Computed values

- α-cristobalite SiO2(101) with a surface NH2 density of 4.9 nm⁻², etch step (*O)SiF3 + HCl(g) → *OH + SiClF3(g) (HCl breaking the last Si-O back bond; once the site has reacted with 2 HF), A_cell = 1.63 nm²: transition-state theory on HSE06-D3(BJ)//r2SCAN+rVV10 with a CCSD(T) cluster correction (remark: r2SCAN+rVV10 missed its lab check on barriers; a higher saddle may lie on the way; a proton is already shared or passed in the adsorbed state; the surface is metastable, as it has a lower form) log₁₀ of the surface reaction rate constant k (s⁻¹) from the adsorbed state at 25 °C -18.2, log₁₀ of the surface reaction rate constant k (s⁻¹) from the adsorbed state at 250 °C -4.8, log₁₀ of the surface reaction rate constant k (s⁻¹) from the adsorbed state at 600 °C 2.4